Computed values

formula & system & method & remark & result \\
\hline
Al-site Zn near the a-Al2O3/a-InGaZn4O7 interface & at a depth of 5.2 Å in amorphous Al2O3 from interface 1, 4-fold coordinated by O & HSE06 & one site in one model; a metastable level; this method missed its lab check & transition level above valence band of amorphous InGaZn4O7 (+1/0) 1.06 eV; transition level below conduction band of amorphous InGaZn4O7 (+1/0) 1.41 eV; transition level above valence band of amorphous Al2O3 (+1/0) 1.21 eV; transition level below conduction band of amorphous Al2O3 (+1/0) 4.23 eV \\
O interstitial near the amorphous HfO2/amorphous InGaZn4O7 interface & a-HfO2 side, 1.9 Å from interface 1, nearest neighbors 2 Hf and 1 O (q = +2), 4 Hf (q = -2) & HISS & one site in one model; not converged with the cell's size; the same calculation in HSE06 missed its lab check & transition level above valence band of amorphous InGaZn4O7 (+2/+1) 1.31 eV \\